With HSE12s, we obtain for the (100) face of V4Ru4Ir5 intermetallic in No. 87 (thickness t = 14.5 Å) (remark: doubtful: it includes the strain energy of another functional's geometry) a surface energy of 3.51 J/m².
With vdW-DF2, we obtain for the (0001) face of Pt3Sn intermetallic in No. 194 (thickness t = 4.6 Å) (remark: doubtful: it includes the strain energy of another functional's geometry) a surface energy of 0.52 J/m².
With SevenNet-0 (machine-learned potential), we obtain for the ordered In1.5Al0.5O3(11-20) surface in No. 187 (thickness t = 6.8 Å) a surface energy of 0.84 J/m².
Calculations on a neutral O interstitial in LaAg2O4 in I41/a (28-atom cell) with HSEsol yield a density of states within about 0.4 eV of the Fermi level of 0.248 states/eV per atom.
With DFT (PBEsol), we obtain for a neutral gallium vacancy (next to 6 Ga and 6 Mo) in titanium molybdenum gallium carbide TiMo3Ga2C2 in No. 156 (vs. pure elements, 32 atoms/cell) a defect formation energy of 2.17 eV.
With DFT (PBEsol), we obtain for a neutral zinc vacancy (site 4 of 7) in ordered Hg0.125Zn0.875S0.5Te0.5 in No. 156 (supercell of 48 atoms) (remark: doubtful) a net spin moment of the cell of 0.214 μB and a largest spin moment on one atom of 0.020 μB.
With HSE06 hybrid DFT, we obtain for the hafnium palladium germanide HfPdGe in No. 186 a density of states within about 0.4 eV of the Fermi level of 0.203 states/eV per atom.
Calculations on Sb substituting for Te (site 4 of 4) in HgZn3Te4 in P1 (1 in 16) with r2SCAN meta-GGA yield a substitution energy of 1.40 eV.